crystal, symmetry, case, method, remark, result
bilayer of BiTeBr (Te-Bi-Br from the bottom) sliding from AbC AbC to AbC BcA stacking, -, "sites labeled bottom to top, uppercase for anions and lowercase for cations", r2SCAN+rVV10, not checked against measurements, unsigned potential step across a free-standing BiTeBr layer on this lattice 0.798 V; change in the potential step ΔV = V(vacuum above) − V(vacuum below) 24.2 mV; magnitude of ΔP_2D/2 on switching (out-of-plane dipole per unit area) 0.107 pC/m; interlayer binding energy in AbC AbC stacking 13.15 meV/Å²; interlayer slip barrier from AbC AbC stacking 21.20 meV per unit cell; ΔE_b/A for sliding out of AbC AbC stacking 1.338 meV/Å²
HfC, Fm-3m, "in shear on (001) along [110], other stresses relaxed", r2SCAN meta-GGA, -, shortest Hf–C bond length at peak stress among bonds present in the unstrained crystal 2.3 Å; maximum Hf–C bond length at peak stress (bonds as defined in the unstrained crystal) 2.45 Å
hydroxylated m-HfO2(001) slab with 7.6 bridge-bonded OH per nm² of surface, -, "surface Hf atom (bonded to 6 O, and to O of the adsorbate; 1.1 Å below the adsorbate-free surface's top heavy atom) beside reacted HCOOH (split into CHO2 (on Hf) and H (on O)), adsorbed at a surface density of 0.95 × 10¹⁴ per cm²", r2SCAN ΔSCF on r2SCAN+rVV10 geometries, "its lab check passed, but had no case like this; other products may be lower; less sure for a transition metal in a compound", ΔE_B(Hf 4f7/2) relative to the substrate line 0.42 eV; initial-state contribution to the substrate-referenced hafnium 4f7/2 binding-energy shift 0.19 eV; final-state contribution to the Hf 4f7/2 core-level shift relative to the substrate peak 0.23 eV
a-InZnO (In:Zn = 2:1), -, "O atom (neighbours Zn at 1.97 Å (which has 4 O), In at 2.11 Å (4 O), In at 2.17 Å (6 O); 2.33 Å from the defect) at an O vacancy (charge +2; the missing O was bonded to 3 In and 1 Zn; nearest metals In at 2.1 Å, In at 2.2 Å, Zn at 2.3 Å, In at 2.7 Å and Zn at 3.2 Å)", LAK with a full core hole on r2SCAN geometries, such values missed their lab check; a learned potential made the glass; includes a lasting rearrangement of the glass, "shift in the O K-edge absorption threshold with respect to the same atom without the defect -0.28 eV; O K-edge XANES centroid shift (same atom, with defect minus without) -0.75 eV"
non-crystalline In–Ga–Zn oxide with [In]:[Ga]:[Zn] = 1:3:6, -, "O atom (bonded to 3 Ga and 1 Zn at 1.86 to 2.29 Å), defect-free, melt-quenched sample 5", r2SCAN meta-GGA, such values missed their lab check; a learned potential made the glass, electric quadrupole coupling constant C_Q of the O-17 nucleus 2.78 MHz; asymmetry parameter η of the electric field gradient tensor 0.42
[Ti(NH3)(H2O)6]⁴⁺ ion in water, -, "singlet, capped trigonal prismatic", B3LYP-D4/C-PCM with no outer waters, -, O–H distance for the bond involving the most positive hydrogen atom 0.976 Å; zero-point vibrational energy (ZPVE) 513.2 kJ mol⁻¹; CN(Ti) 7
H-terminated Ge(001)-(2×1) except at the reaction site, -, "reaction F* + H* → HF(g) (recombinative desorption) at the two atoms of one dimer (Ge-F and Ge-H), A = 2.56 nm² per surface cell", RPBE//r2SCAN+rVV10, not checked against measurements, "net reaction energy to the desorbed, separated products 1.19 eV; pre-desorption reaction energy (to adsorbed products) 1.14 eV; desorption energy of the gaseous product 0.05 eV"
rutile GeO2, P42/mnm, "substitutional Ag impurity at the Ge site (Ag_{Ge}), charge 0, spin 1/2, about D2h symmetry, nucleus: Ge with 6 O at 1.82 to 1.92 Å, 3.48 Å from the atom with the most spin, mean of 4 alike", r2SCAN on HSE06 geometries, -, C_Q(⁷³Ge) 27.5 MHz; Voronoi spin population of the atom 0.002 electrons
amorphous SiO2 with 4.1 OH groups/nm², -, "O atom (in C2H7O2Si; bonded to C and Si; accepting an H bond from O) of the adsorbed product of the step O-SiMe(OMe)2* + H2O → O-SiMe(OH)(OMe)* + MeOH (earlier: SiMe(OMe)3 binds at O-H and loses OMe as MeOH), adsorbed at a surface density of 0.69 × 10¹⁴ per cm²", PBEsol ΔSCF on r2SCAN+rVV10 geometries, "not checked against measurements; one small patch, and a learned potential made the glass; the surface is metastable, as it has a lower form; the product may have lower forms", core-level O 1s binding-energy shift (relative to O bonded to C and Si in gaseous SiMe(OMe)3) 0.34 eV
Ag segregant at the Ta-terminated Mo(110)/WC-type TaN(0001) coincidence interface, -, "one solute atom per 1.05 nm², with TaN strained 1.4% and -0.7% to fit a 15:14 surface-cell match at 0.4° rotation", r2SCAN meta-GGA, "not checked against measurements; an idealized interface, with no sites tried inside the TaN; the host has moments that may be an artifact", solute segregation energy to the free Mo fracture surface relative to a substitutional site in bulk Mo (negative if bound) -1.92 eV
"aluminum–silicon co-doped tetragonal HfO2 (P42/nmc), on 12.5% and 6.25% of cation sites respectively, with 3.12% of O sites vacant as compensation", -, "zero stress, one Hf26Al4Si2O62 special quasirandom structure (SQS)", DFT (PBEsol), "the same calculation in r2SCAN+rVV10 missed its lab check; the tetragonal cell is distorted, and is tetragonal only on average", energy relative to the polar o-phase (Pca2_1) -76.3 meV per formula unit
a-GaZnO (Ga:Zn = 1:5), -, "O atom (bonded to 1 Ga and 3 Zn; to 1 Ga and 2 Zn without the defect; 2.59 Å from the defect) at an O vacancy holding two H (charge +2; as one H on metal and a hydroxyl; the missing O was bonded to 1 Ga and 3 Zn; nearest metals Ga at 1.7 Å, Zn at 2.1 Å, Zn at 2.1 Å, Zn at 2.3 Å and Zn at 3.4 Å)", LAK on r2SCAN geometries, such values missed their lab check; a learned potential made the glass, electric quadrupole coupling constant C_Q of the O-17 nucleus -1.39 MHz
wurtzite GaN, -, "substitutional Cd impurity at the Ga site neighboring a substitutional Al impurity at the Ga site (Cd_{Ga}–Al_{Ga}), charge 0, spin 1/2, about Cs symmetry, nucleus: Al with 4 N at 1.85 to 1.91 Å, part of the defect, 3.38 Å from the atom with the most spin", HSE06 hybrid DFT, the isotropic part lacks core polarization, isotropic hyperfine parameter a for ²⁷Al -2.22 MHz; ²⁷Al anisotropic hyperfine constant b (A∥ = a + 2b) -0.30 MHz
monoclinic Ga2O3, -, "substitutional As impurity at the Ga site (As_{Ga}), Ga site in a shell of 6 O, mean radius 2.00 Å, charge states +1 and 0 with net moments of 1 μB and 0 μB respectively, the +1 state being metastable", r2SCAN meta-GGA, one charge is never the lowest (negative U); this method missed its lab check, ε(+/0) − E_v 1.83 eV; E_c − ε(+/0) 1.19 eV
HfSiO4, I41/amd, "B on Si's site next to Y on Hf's site, charge -1, spin 1/2, about Cs symmetry, nucleus: Si with 4 O at 1.62 to 1.63 Å, 4.84 Å from the atom with the most spin", PBEsol on HSE06 geometries, the isotropic part lacks core polarization, ²⁹Si isotropic hyperfine coupling constant 1.45 MHz; anisotropic ²⁹Si hyperfine constant b (A∥ = a + 2b) -0.31 MHz
VN, P-6m2, interstitial Mo, PBEsol on r2SCAN geometries, not checked against measurements; it pushes an atom of V off its site, Mo defect formation energy (reference: elemental bulk Mo) 10.64 eV
clean Mo(110), -, "C atom (in CH3Al; bonded to 3 H and Al) of reacted AlMeCl2 (split into CH3Al (on Mo) and 2 × Cl (on Mo)), adsorbed at a surface density of 0.89 × 10¹⁴ per cm²", r2SCAN+rVV10, other products may be lower, r(C-H) 1.09 Å; r(C-Al) 1.95 Å; height h above the top non-H atom of the adsorbate-free slab 4.0 Å
gas-phase conversion of Nb(CH3)3Cl2 to Nb(HCOO)(CH3)3Cl via protonolysis by HCOOH with release of HCl, -, -, ωB97M-V//ωB97X-D3(BJ), this method missed its lab check on activation energies; the saddle lies below the separated products, "ΔH‡ (298 K, singlet path, vs. separated reactants) 1.4 kJ mol⁻¹"
glassy CaMgSi2O6, -, "reaction Si-O + HF → Si-F + H-O of one molecule with one Si-O bond, attack on Si with 4 O ligands, at one bond of length 1.62 Å selected for a low TS, leaving O attached to 1 Si and 2 Mg at 110° and 120° relative to the bond", PBE0-D3(BJ) on r2SCAN+rVV10 geometries, a learned potential made the glass, "theoretical electronic gap of the cell at k = 0 before the gas molecule enters 6.59 eV; theoretical Γ-point electronic gap of the cell in the initial state (molecule in place, not yet reacted) 6.61 eV"
dissociation of adsorbed HF into adsorbed F and H on Pt(111), -, -, RPBE//rev-vdW-DF2, -, activation energy from the adsorbed reactant 1.02 eV; transition-state energy relative to the gas-phase reactant 0.99 eV
otherwise hydrogen-terminated Si(110) surface, -, "reaction SnH3* + H* → SnH2* + H2(g) (elimination from an adsorbed fragment; the group's H leaves with the other site's H) at two bonded surface atoms (Si-SnH3 and Si-H), in-plane supercell area of 1.25 nm²", RPBE//r2SCAN+rVV10, not checked against measurements; the path's product lies well above the lowest, transition-state energy relative to the adsorbed products 0.11 eV
InGaZnO4, P2/m, "Li on Zn's site next to Zn on Ga's site, Ga and Zn ordered in rows, charge -1, spin 1/2, about C1 symmetry, nucleus: In with 6 O at 2.14 to 2.25 Å, 3.11 Å from the atom with the most spin", r2SCAN on HSE06 geometries, the isotropic part lacks core polarization, "Fermi contact hyperfine parameter a of ¹¹⁵In -20.2 MHz; axial component of the ¹¹⁵In hyperfine tensor, (A∥ − a_iso)/2 -0.47 MHz"
"CO2 on hydroxyl-covered wurtzite ZnO(0001), bridging OH density 5.6 nm⁻²", -, "adsorbed without dissociation, 0.92/nm²", r2SCAN+rVV10, the slab has an unscreened polarization field; a bond of the surface opens, "shortest bond from adsorbate O to surface Zn 2.00 Å; shortest bond from adsorbate C to surface O 1.32 Å; shortest O-H···O hydrogen bond length, from surface H to acceptor O 2.10 Å; largest C-O bond length change upon adsorption 0.125 Å"
fluorinated (-111) surface of monoclinic ZrO2 with 18.0 F atoms per nm², -, "reaction Zr* + 4 F* + Zn(C2H5)2(g) → Zr vacancy + ZrF3(C2H5)(g) + ZnF(C2H5)(g) at a top Zr atom (originally bonded to 6 F; already out on the surface, 6.4 Å from its lattice site), restructured surface, 1.33 nm² supercell", rev-vdW-DF2//r2SCAN+rVV10, "r2SCAN+rVV10 missed its lab check on which materials etch; the surface has many rebuilt forms, and lower ones may exist; the surface is metastable, as it has a lower form", total reaction energy per atom removed 3.13 eV
cubic BAs, F-43m, "Ru on B's site, charge +1", HSE06 (partly with r2SCAN force constants) + T-matrix, "not checked against measurements; from a small supercell, whose images affect the defect strongly", lowest phonon scattering resonance frequency (sharp or broad) from phase-shift analysis 3.0 THz
sapphire (Al2O3), -, "Cu at an interstitial site (Cu_{i}), q = +2, spin 1/2, defects at 1×10²⁶ m⁻³, phonon-electron scattering omitted, mean over crystal directions", PBEsol (partly with r2SCAN force constants) + T-matrix and Boltzmann transport, the same calculation in r2SCAN missed its lab check on dopants that give free carriers; the defect's scattering is probably a little low; leaves out scattering by the defect's spin or reorientation; sensitive to a small gap between the defect's levels, lattice contribution to thermal conductivity at 300 K including boundary scattering with L_b = 20 nm 9.73 W/m·K; lattice contribution to thermal conductivity at 300 K including boundary scattering with L_b = 100 nm 14.6 W/m·K; lattice contribution to thermal conductivity at 300 K including boundary scattering with L_b = 1000 nm 20.9 W/m·K
"bare NiSi(010), in the setting Pnma, whose b is the shortest axis", -, "recoil ejection of Si from the surface, kick along the outward normal to the Si atom, which has 4 Si-Ni and 1 Si-Si bonds to the surface and lies 0.01 Å below the highest atom, 1.13 nm² cell at 0 K, one trajectory after a recoil of 7.208 eV", r2SCAN molecular dynamics, -, Si kinetic energy perpendicular to the surface at 77.07 fs 0.86 eV; Si kinetic energy perpendicular to the surface at 102.76 fs 0.46 eV; Si kinetic energy perpendicular to the surface at 135.76 fs 0.23 eV
TiZrPb2O6, R3m, "substitutional Mn impurity at the Pb site (Mn_{Pb}), substitutional site 3a, coordination number 9 with O ligands, mean bond length at the site 2.77 Å", r2SCAN meta-GGA, this charge state isn't settled, "shortest Mn–O separation, defect charge -1 2.12 Å; Δr(Mn) from the lattice site, q = -1 0.72 Å"
the gas-phase ligand exchange TiHF3 + BH3 → TiH2F2 + BH2F, -, -, collision-limit rate theory on PBE0-D3(BJ)//ωB97X-D3(BJ), "not checked against measurements; no saddle was found, and the real rate may be far lower; the pair may be trapped as a complex", "log10 rate constant (upper bound, cm3 molecule-1 s-1, 100 °C, high-P limit) -18.0; log10 rate constant (upper bound, cm3 molecule-1 s-1, 200 °C, high-P limit) -15.9; log10 rate constant (upper bound, cm3 molecule-1 s-1, 300 °C, high-P limit) -14.6; log10 rate constant (upper bound, cm3 molecule-1 s-1, 400 °C, high-P limit) -13.6"
GaP, F-43m, "substitutional Si on the Ga site at the P core of the Lomer edge dislocation, Burgers vector 1/2⟨110⟩, line along ⟨110⟩, glide plane (001), core structure: 5/7 ring, one defect per 15.4 Å of line", HSE06 on r2SCAN geometries, not checked against measurements; the crystal between the cell's cores is strongly sheared, "equilibrium charge state q at the dislocation core for E_F = E_VBM + E_g/2 1 e; thermodynamically stable defect charge state in bulk, midgap Fermi level 1 e"
monoclinic ZrO2, -, "substitutional Nb impurity at the Zr site neighboring a substitutional Ge impurity at the Zr site (Nb_{Zr}–Ge_{Zr}), charge 0, spin 1/2, about C1 symmetry, nucleus: Zr with 7 O at 2.05 to 2.28 Å, 3.65 Å from the atom with the most spin", r2SCAN on HSE06 geometries, hardly checked against measurements for such a metal; this charge is never the stable one; the isotropic part is numerically unsure by about 3 MHz; the isotropic part lacks core polarization; in a test radical the isotropic part was over 25% off the all-electron value, ⁹¹Zr isotropic hyperfine coupling constant -6.03 MHz
shorted capacitor of polar (Pca21) Hf0.5Zr0.5O2 (001) on Ti-ended TiN(111) and under Ir(111), -, "8 cation planes thick, ordered alloy, rock-salt TiN and fcc Ir strained to fit the film, abrupt single-domain model, polarization counted from cubic fluorite, polarized toward the top interface", r2SCAN+rVV10, not checked against measurements; the top electrode is strained by up to 6.9%, "through-thickness electric field in the film (positive along P, negative against it) 10.2 MV/cm"